DFT results

1. Ca$_{2}$TiNbO$_{6}$ (space group R-3): r2SCAN+rVV10 spin polarisation of the current, negative for the minority spin 0.00 %, root-mean-square Fermi velocity 4.43 10⁵ m/s, lowest plasma frequency of any direction 3.29 eV, resistivity times mean free path 19.5 10⁻¹⁶ Ω m², resistivity times mean free path, along the best axis 18.4 10⁻¹⁶ Ω m², resistivity times mean free path, along the worst axis 20.1 10⁻¹⁶ Ω m²